| Compound | Case | Method | Remark | Result |
|---|---|---|---|---|
| TiN(001)/m-HfO₂(010)/TiN(001) stack | O atom (bonded to 1 Si at 1.61 Å and 1 Hf at 2.00 Å with an angle of 141°; bonded to the added Si; 4.1 Å into the monoclinic HfO2(010) from the electrode's outer plane) at Si on Hf's site (3.1 Å into the monoclinic HfO2(010) from the electrode's outer plane) in a stack | LAK ΔSCF on r2SCAN geometries | atoms' shifts narrowly missed their lab check; one small model of the interface; the stack has a lower, rebuilt form; includes a wider rearrangement of the stack | O 1s CLS vs. the same atom with the defect absent 1.41 eV |
| zircon-type HfSiO₄ | P_Si-V_Si, charge -3, atom: O with 1 P at 1.54 Å and 2 Hf at 2.19 to 2.40 Å, 1.5 Å from the defect | PBEsol ΔSCF on r2SCAN geometries | such values missed their lab check | O 1s core-level shift relative to the perfect crystal 0.42 eV |
| amorphous Si3N4 with 4.3 NH2 and 4.3 NH per nm² | O atom (in C11H20O2; bonded to C, and to Si of the surface; accepting an H bond from O) of reacted 2,2,6,6-tetramethyl-3,5-heptanedione (enol) (inserted into a surface Si-N bond), coverage 0.43 per nm² | PBEsol ΔSCF on r2SCAN+rVV10 geometries | not checked against measurements; one small patch, and a learned potential made the glass; the surface is metastable, as it has a lower form; other products may be lower | core-level O 1s binding-energy shift (relative to O bonded to C in gaseous Hthd) -1.32 eV |
| OH-terminated α-cristobalite SiO₂(101) bearing 4.9 single Si–OH groups per square nanometer | O atom (in C2CoNO3; bonded to C; one of 2 alike) of the adsorbed product of the step Co(CO)3(NO) → Co(CO)2(NO)* + CO, adsorbed at an areal density of 0.61/nm² | PBEsol ΔSCF on r2SCAN+rVV10 geometries | not checked against measurements; the product may have lower forms | ΔBE(O 1s) vs. O bonded to C in Co(CO)₃(NO)(g) -1.04 eV |